DFT results

| crystal | functional | remark | result |
|---|---|---|---|
| the reaction SiI(CH3)3* → SiI(CH3)2* + CH3* on Cu(111) | optB88-vdW//rev-vdW-DF2 | the same calculation in rev-vdW-DF2 missed its lab check; only an estimate, as no saddle converged | forward activation barrier from the adsorbed reactant 1.11 eV; apparent activation energy relative to the gas-phase reactant 0.34 eV |
| CH₃N(CH₂)CH₂CH₂N(CH₃)CH₃* → CH₃N(CH₃)CH₂CH₂NCH₃* + CH₂* on Si-terminated CoSi₂(111) | r2SCAN+rVV10//rev-vdW-DF2 | the same calculation in rev-vdW-DF2 missed its lab check | forward activation barrier from the adsorbed reactant 0.55 eV |
| the reaction cyclo[C(C(CH)(CH2))CCHC(CH3)CHCH]* → cyclo[C(C(CH)(CH2))CCHC(CH2)CHCH]* + H* on Ru(10-15) | r2SCAN+rVV10//rev-vdW-DF2 | the same calculation in rev-vdW-DF2 missed its lab check | forward activation barrier from the adsorbed reactant 0.59 eV |
| the reaction CF4* → CF3* + F* on Rh(211) | optB88-vdW//rev-vdW-DF2 | the same calculation in rev-vdW-DF2 missed its lab check | forward activation barrier from the adsorbed reactant 1.53 eV; apparent activation energy relative to the gas-phase reactant 1.27 eV |
| the reaction CH3CH* → CH3C* + H* on Al-terminated γ-TiAl(110) | RPBE//rev-vdW-DF2 | - | forward activation barrier from the adsorbed reactant 0.45 eV |
| reaction Mo(CO)* → Mo* + CO* on Mo/N-terminated β-Mo2N(001) | optB88-vdW//rev-vdW-DF2 | the same calculation in rev-vdW-DF2 missed its lab check; an earlier saddle may be higher | forward activation barrier from the adsorbed reactant 0.44 eV |
| reaction Si₂Cl₆(a) → SiCl₂SiCl₃(a) + Cl(a) on PtSi(011), Si termination, b < a < c axis convention | rev-vdW-DF2 | this method missed its lab check | forward activation barrier from the adsorbed reactant 0.41 eV; apparent activation energy relative to the gas-phase reactant -0.10 eV |
| Al(CH₃)₂F* → Al(CH₃)₂* + F* on W(110) | rev-vdW-DF2 | this method missed its lab check; a bond is so stretched that an adsorbate may be little more than its pieces | forward activation barrier from the adsorbed reactant 0.72 eV |